Task: estimate the DFT (PBEsol) result for V₃Si₂ [P4/mbm, tetragonal].
Answer: incompressibility 200 GPa

Q: What does r2SCAN meta-GGA give for Co₃Mg₂Si [P6₃/mmc, hexagonal]?
A: The mass density is 5.31 g/cm³, the E_hull (compound itself excluded from the hull) is -23 meV atom⁻¹, the cohesive energy is 3.91 eV atom⁻¹ and the D(EF) is 0.62 per eV per atom.